r2SCAN+rVV10 run on Sr2Pd2Sb (C2/c) finished: density = 6.86 g/cm³, energy above competing phases = 55 meV/atom, cohesive energy = 3.98 eV/atom, states at Fermi level = 0.41 per eV per atom
r2SCAN+rVV10 run on CsSn2I5 (I4/mcm) finished: density = 5.15 g/cm³, energy above competing phases = 6 meV/atom, cohesive energy = 2.73 eV/atom
r²SCAN run on lithium palladium fluoride Li2PdF5 (C2/c) finished: density = 4.08 g/cm³, energy above competing phases = 9 meV/atom, cohesive energy = 3.80 eV/atom
r2SCAN+rVV10 run on Cs2TeCl4F2 (I4/mmm) finished: density = 3.66 g/cm³, energy above competing phases = 66 meV/atom, cohesive energy = 3.16 eV/atom
r2SCAN+rVV10 run on SrSiF6 (R-3m) finished: density = 4.17 g/cm³, energy above competing phases = -131 meV/atom, cohesive energy = 5.37 eV/atom
r²SCAN run on Na2NiN (P-3m1) finished: density = 3.20 g/cm³, energy above competing phases = 19 meV/atom, cohesive energy = 3.06 eV/atom, states at Fermi level = 0.26 per eV per atom
GGA-PBE run on iron aluminum oxide Fe3Al3O8 (R-3m) finished: density = 4.44 g/cm³, energy above competing phases = 96 meV/atom, cohesive energy = 5.62 eV/atom, states at Fermi level = 0.25 per eV per atom
r2SCAN+rVV10 run on Ba2Be(BO3)2 (C2), spin polarisation off finished: density = 4.22 g/cm³, cohesive energy = 6.45 eV/atom
r²SCAN run on nickel manganese chromium oxide NiMn2Cr2O8 (P1) finished: density = 5.39 g/cm³, energy above competing phases = 58 meV/atom, cohesive energy = 5.15 eV/atom
r²SCAN run on lithium praseodymium ruthenium oxide LiPr2RuO6 (P2_1/c) finished: density = 6.63 g/cm³, energy above competing phases = -52 meV/atom
r²SCAN run on Hf3Ni2PtSn3 (Imm2) finished: density = 11.32 g/cm³, energy above competing phases = 15 meV/atom, cohesive energy = 5.67 eV/atom
r²SCAN run on cesium barium bromide CsBaBr3 (Pnma) finished: density = 4.05 g/cm³, energy above competing phases = 15 meV/atom, cohesive energy = 3.68 eV/atom [measured: CsBaBr3 (phase not stated): density 3.8 g/cm³ (single crystal, Eu-doped)]
r2SCAN+rVV10 run on Se15Br2Cl2 (C2) finished: density = 4.24 g/cm³, energy above competing phases = 31 meV/atom, cohesive energy = 2.49 eV/atom
r2SCAN+rVV10 run on zinc thallium arsenide Zn4TlAs3 (P4/mmm) finished: density = 6.82 g/cm³, energy above competing phases = 15 meV/atom, cohesive energy = 2.45 eV/atom
GGA-PBE run on intermetallic Y3UOs4 (Im-3m) finished: density = 13.36 g/cm³, energy above competing phases = 169 meV/atom, cohesive energy = 6.64 eV/atom, states at Fermi level = 0.49 per eV per atom
r2SCAN+U+rVV10 run on CrSbO4 (P-42_1m) finished: density = 6.11 g/cm³, energy above competing phases = -115 meV/atom
r2SCAN+rVV10 run on silver iodide AgI (Fm-3m) finished: density = 6.97 g/cm³, cohesive energy = 2.57 eV/atom [measured: AgI (iodyrite, P63mc): density 5.7 g/cm³; AgI (phase not stated): cohesive energy 453.23 kJ/mol (enthalpy of atomisation at 298.15 K)]
r²SCAN run on Sr(ClO4)2 (C2/m) finished: density = 3.39 g/cm³, energy above competing phases = 106 meV/atom, cohesive energy = 3.16 eV/atom [measured: Sr(ClO4)2 (phase not stated): density 3 g/cm³ (298 K)]
r²SCAN run on CsK2Au3Sb2 (R-3m) finished: density = 6.71 g/cm³, energy above competing phases = -15 meV/atom, cohesive energy = 2.79 eV/atom
r²SCAN run on PaCl4F (I4/m) finished: density = 3.53 g/cm³, energy above competing phases = 6 meV/atom, cohesive energy = 4.56 eV/atom
r2SCAN+rVV10 run on Hg3AlO2F6 (R-3m) finished: density = 8.31 g/cm³, energy above competing phases = 62 meV/atom, cohesive energy = 3.41 eV/atom
r2SCAN+rVV10 run on BaTcCl6 (I-4) finished: density = 3.38 g/cm³, cohesive energy = 3.90 eV/atom
r2SCAN+U run on cesium chromium fluoride CsCrF6 (R-3m) finished: density = 3.55 g/cm³, energy above competing phases = -61 meV/atom
r2SCAN+rVV10 run on manganese gallium antimonide MnGa2Sb2 (Ibam) finished: density = 6.99 g/cm³, energy above competing phases = 95 meV/atom, cohesive energy = 3.15 eV/atom, states at Fermi level = 0.18 per eV per atom